| Formula | Space group | Case | Functional | Remark | Result |
|---|---|---|---|---|---|
| orthopyroxene MgGeO3 | - | - | CAM-B3LYP | - | minimum optical phonon frequency ω_min at the Γ point (imaginary modes negative) 61.83 cm⁻¹ |
| MnTiF6 | P-1, #2 | - | GGA-PBEsol | doubtful | a-axis lattice constant 5.425 angstrom; length of lattice vector b 5.426 angstrom |
| ordered Y2Si0.5Ge0.5Se | Cmmm, #65 | - | GGA-PBEsol | - | density of states N(E) averaged over approximately EF ± 0.2 eV 0.202 states/eV per atom |
| CoOF | P4_12_12, #92 | spins up-down-up-down | DFT-LDA | - | density of states N(E) averaged over approximately EF ± 0.4 eV 0.831 states/eV per atom; maximum local spin moment 1.476 μB |
| Mg2HgSSe2 | Cmc2_1, #36 | on the lattice of Cd2HgSSe2 | GGA-PBEsol | - | harmonic average of the effective mass of holes over crystal directions 0.402 m_e |
| Rb3TaTe4 | I-43m, #217 | +3.6% biaxial strain in the (001) plane, other dimensions held | DD-PBE0 | - | theoretical minimum direct band gap 2.640 eV |
| RaSb2O6 | P-31m, #162 | -1.5% biaxial strain in the (0001) plane | r²SCAN | - | strain-induced change in total energy 6.409 meV/atom; mean in-plane normal stress in the tension-positive convention -4.007 GPa |
| Lu2SnSe | R-3m, #166 | - | HISS | - | Debye temperature (elastic) 228.2 K |
| PdTe | Fm-3m, #225 | +1.5% biaxial strain in the (001) plane | GGA-PBEsol | - | minimum optical phonon frequency ω_min at the Γ point (imaginary modes negative) 126.3 cm⁻¹ |
| Ag7Ni2 | I4/mmm, #139 | - | GGA-PBEsol | doubtful | density of states N(E) averaged over approximately EF ± 0.2 eV 0.568 states/eV per atom |
| MnIr3Al2 | P4/mmm, #123 | - | GGA-PBEsol | not the ground state | volume 13.5 A^3/atom |
| Ba4AsTe2I | I4/mmm | - | LAK | - | volume 44.6 A^3/atom |
| Sr4PdAg3 | R-3m, #166 | - | GGA-PBEsol | without LO-TO splitting | highest-frequency Γ mode without LO–TO splitting 132 cm⁻¹ |
| InGa3AsBi3 | Amm2, #38 | - | DFT-LDA | - | volume 29.7 A^3/atom |
| Co2Al3 | P-3m1 | - | SevenNet-0 (machine-learned potential) | - | B0 131 GPa |
| IrF4 | Fdd2 | -1% biaxial strain in the (100) plane | r²SCAN | - | maximum local spin moment 0.697 μB; strain-induced change in total energy 0.834 meV/atom; mean in-plane normal stress in the tension-positive convention -0.574 GPa |